TiMn2Sb(110) surface (Fm-3m, No. 225), 6.4 Å thick by BEEF-vdW (remark: doubtful: it includes the strain energy of another functional's geometry) → surface energy σ 1.6 J m⁻²
Ca2Cu3Zn(10-10) surface (P63/mmc, No. 194), 13.8 Å thick by HSE06 hybrid DFT (remark: doubtful: it includes the strain energy of another functional's geometry) → surface energy σ 0.6 J m⁻²
GaAlAsSb(11-20) surface (R3m, No. 160), 4.2 Å thick by HSE03 (remark: doubtful: it includes the strain energy of another functional's geometry) → surface energy σ 0.5 J m⁻²
CaCu2Al(10-10) surface (R-3m, No. 166), 12.1 Å thick by r2SCAN meta-GGA → surface energy σ 1.4 J m⁻²
LaYSeS(11-20) surface (R3m, No. 160), 12.1 Å thick by DFT (PBEsol) → surface energy σ 1.1 J m⁻²
hexagonal iron germanide(10-11) surface (P6/mmm, No. 191), 7.7 Å thick by DFT (PBEsol) → surface energy σ 2.2 J m⁻²
Hf2C(001) surface (Fd-3m, No. 227), 13.8 Å thick by PET-MAD-S 1.6 (machine-learned potential) → surface energy σ 2.0 J m⁻²
HfTiAsP(11-20) surface (P-3m1, No. 164), 3.6 Å thick by PET-MAD-S 1.6 (machine-learned potential) → surface energy σ 1.4 J m⁻²
RuCu2Al6 (P-3m1), (11-20) surface, 8.1 Å film by DFT (PBEsol) → surface energy σ 1.5 J m⁻²
TaRuCoZn(110) surface (F-43m, No. 216), 8.5 Å thick by DFT (PBEsol) → surface energy σ 2.6 J m⁻²
MoSi2-type Au2Al(101) surface, 15.6 Å thick by MS0 (remark: doubtful: it includes the strain energy of another functional's geometry) → surface energy σ 1.4 J m⁻²
InSeO3F (P21/m), (100) surface, 8.4 Å film by r2SCAN+rVV10 → surface energy σ 0.6 J m⁻²
zinc-blende InP (F-43m), (110) surface, 10.4 Å film by HSE06 hybrid DFT → surface energy σ 0.7 J m⁻²; vs measured: surface energy = 0.86 J/m² ((110) face, fracture surface energy)
Sc4CS3(100) surface (I4/mmm, No. 139), 12.6 Å thick by HSE06 hybrid DFT (remark: doubtful: it includes the strain energy of another functional's geometry) → surface energy σ 0.6 J m⁻²
CoPt2(001) surface (I41/amd, No. 141), 5.7 Å thick by r2SCAN+rVV10 (remark: doubtful: it includes the strain energy of another functional's geometry) → surface energy σ 2.7 J m⁻²
HfZr2CN2 (I4/mmm), (110) surface, 11.4 Å film by r2SCAN meta-GGA → surface energy σ 1.7 J m⁻²
AuSnBi2 (Pmmn), (100) surface, 7.8 Å film by PET-OMat-S (machine-learned potential) → surface energy σ 0.4 J m⁻²
Nb2Sn(001) surface (I4/mmm, No. 139), 9.1 Å thick by DFT (PBEsol) → surface energy σ 3.3 J m⁻²
Sc6Se2S3(010) surface (C2/m, No. 12), 5.5 Å thick by HSE06 hybrid DFT (remark: doubtful: it includes the strain energy of another functional's geometry) → surface energy σ 1.0 J m⁻²
TaW4Ir5 (P4/mmm), (110) surface, 7.8 Å film by r2SCAN meta-GGA → surface energy σ 3.6 J m⁻²
D0a MoNi3(001) surface, 13.2 Å thick by HSE06 hybrid DFT (remark: doubtful: it includes the strain energy of another functional's geometry) → surface energy σ 2.9 J m⁻²
LaRh2P2 (I4/mmm), (100) surface, 4.1 Å film by optB88-vdW (remark: doubtful: it includes the strain energy of another functional's geometry) → surface energy σ 1.6 J m⁻²
Zr3C(11-20) surface (R-3m, No. 166), 6.5 Å thick by HSE06 hybrid DFT (remark: doubtful: it includes the strain energy of another functional's geometry) → surface energy σ 2.1 J m⁻²
BiAsS3(010) surface (Pnma, No. 62), 5.7 Å thick by r2SCAN meta-GGA (remark: doubtful: it includes the strain energy of another functional's geometry) → surface energy σ 0.3 J m⁻²